DFT results

We ran PBEsol on C3GeSn4 in P3m1, #156 (under biaxial strain of -0.75% in the (11-20) plane) and found that its N(E) within ~0.2 eV of EF is 0.244 states/eV per atom, its strain energy is 1.170 meV/atom and its mean in-plane normal stress in the tension-positive convention is -1.059 GPa.
We ran optB88-vdW on Al3As2B3N4 in P3m1, #156 (lattice parameters set to Al3B3N4P2 values) and found that its theoretical band gap is 0.00 eV.
When WMoN2 in P63/mmc (-1.6% biaxial strain in the (0001) plane) is calculated with rSCAN, the theoretical band gap is 0.00 eV.
When Cd3SeTe2 in Imm2, #44 (under biaxial strain of +1.5% in the (010) plane) is calculated with WC, the hole effective mass (harmonic mean over directions) is 0.141 m₀, the strain energy is 3.093 meV/atom and the mean in-plane normal stress in the tension-positive convention is 1.022 GPa.
When B2CS in R3m, #160 (under 4.5 GPa) is calculated with r2SCAN, the theoretical band gap is 1.20 eV.
When ZrOS in P3m1 is calculated with rev-vdW-DF2, the heat of formation is -2.54 eV per atom.
We ran LDA on CoNi3SiV3 in Pm, #6 (remark: doubtful: it includes the strain energy of another functional's geometry) and found that its heat of formation is -0.25 eV per atom.
We ran PET-OMat-S (machine-learned potential) on Li2HfCoP2 in P-4m2 and found that its atomic volume is 16.1 A^3/atom.
We ran WC on CMoN2Nb2 in P-6m2, #187 and found that its N(E) within ~0.2 eV of EF is 0.311 states/eV per atom.
We ran LDA on In3GaO6 in R3 and found that its atomic volume is 11.7 A^3/atom.
We ran rev-vdW-DF2 on CrSe2 in Pa-3 and found that its volumetric mass density is 6.306 g cm⁻³, its mean nearest-neighbour distance is 2.496 Å, its lattice constant a is 6.047 Å and its minimum distance from Cr to any other atom is 2.496 Å.
When AlMo4Se8 in R3m, #160 is calculated with PBEsol, the maximum site-projected spin moment is 0.180 μB.